DFT results

yttrium and titanium co-doped monoclinic HfO2 (P21/c) on 12.5% and 6.25% of cation sites respectively, with 3.12% of O sites vacant for charge compensation, σ = 0, single SQS configuration, Hf26Y4Ti2O62; r2SCAN+rVV10; effective coordination number of O 3.3; mean bond length of O 2.118 Å
P42/nmc tetragonal Hf0.5Zr0.5O2, Sr on 6.25% of cation sites, compensating O vacancies on 3.12% of O sites, epitaxially strained to the (111) plane of the polar phase at -2% biaxial strain, in its own lowest-energy orientation, single Hf15Zr15Sr2O62 SQS; r2SCAN+rVV10 (remark: the tetragonal cell is distorted, and is tetragonal only on average); effective coordination number of O 3.4; mean bond length of O 2.140 Å
Sc/P co-doped tetragonal HfO2 (P42/nmc) with 9.38% Sc and 9.38% P on the cation sites, σ = 0, single SQS configuration, Hf26Sc3P3O64; r2SCAN+rVV10 (remark: the tetragonal cell is distorted, and is tetragonal only on average); effective coordination number of O 2.8; mean bond length of O 2.006 Å
polar orthorhombic (Pca21) Hf0.5Zr0.5O2 with Ba on 3.12% of the cation sites and compensating vacancies on 1.56% of the O sites, (111) film at +2% biaxial strain, one quasi-random Zr16Hf15BaO63 cell; r2SCAN+rVV10; effective coordination number of O 3.3; mean bond length of O 2.145 Å
Sc/Ta co-doped tetragonal HfO2 (P42/nmc) with 6.25% Sc and 6.25% Ta on the cation sites, σ = 0, single SQS configuration, Hf28Sc2Ta2O64; r2SCAN+rVV10; effective coordination number of O 3.2; mean bond length of O 2.123 Å
polar orthorhombic (Pca21) Hf0.5Zr0.5O2 with Ga on 6.25% of the cation sites and compensating vacancies on 1.56% of the O sites, clamped to the polar phase's (001) plane at -2% biaxial strain, in its own lowest orientation, one quasi-random Hf15Zr15Ga2O63 cell; r2SCAN+rVV10; effective coordination number of O 3.3; mean bond length of O 2.120 Å
monoclinic (P21/c) ZrO2 with Y on 6.25% of the cation sites, Ce on 3.12% of the cation sites and compensating vacancies on 1.56% of the O sites, stress-free, one quasi-random Zr29Y2CeO63 cell; r2SCAN+rVV10; effective coordination number of O 3.4; mean bond length of O 2.150 Å
orthorhombic antipolar Hf0.5Zr0.5O2 (space group No. 61, Pbca) containing yttrium on 6.25% of its cation sites and charge-balancing oxygen vacancies on 1.56% of its O sites, epitaxially strained to the (001) plane of the polar phase at -3% biaxial strain, in its own lowest-energy orientation, single Hf15Zr15Y2O63 SQS; r2SCAN+rVV10; effective coordination number of O 3.4; mean bond length of O 2.135 Å
antipolar Pbca phase of HfO2 with 12.5% of the cations replaced by La, another 6.25% by Ti and 3.12% of the O atoms removed for charge compensation, σ = 0, single SQS configuration, Hf26La4Ti2O62; r2SCAN+rVV10; effective coordination number of O 3.2; mean bond length of O 2.122 Å
Y/Nb co-substituted HfO2 (monoclinic, P21/c) with cation fractions of 6.25% and 6.25%, respectively, σ = 0, single SQS configuration, Hf28Y2Nb2O64; r2SCAN+rVV10; effective coordination number of O 3.4; mean bond length of O 2.126 Å
t-phase Hf0.5Zr0.5O2 (P42/nmc) doped with 12.5% V (cation-site basis) and 6.25% N (anion-site basis), σ = 0, single SQS configuration, Hf14Zr14V4O60N4; r2SCAN+rVV10 (remark: the tetragonal cell is distorted, and is tetragonal only on average); effective coordination number of O 3.1; mean bond length of O 2.093 Å; effective coordination number of N 1.0; mean bond length of N 1.667 Å
monoclinic (P21/c) HfO2 with Y on 6.25% of the cation sites and Ta on 6.25% of the cation sites, clamped to the polar phase's (001) plane at -2% biaxial strain, in its own lowest orientation, one quasi-random Hf28Y2Ta2O64 cell; r2SCAN+rVV10; effective coordination number of O 3.4; mean bond length of O 2.107 Å